Formula & Symmetry & Method & ΔH$_f$ [eV per atom] \\
\hline
MgAl$_2$S$_4$ (magnesium thioaluminate) & No. 7 & r2SCAN+rVV10 & -1.39 \\
ThHfN$_2$ (thorium hafnium nitride) & No. 166 & r²SCAN & -1.80 \\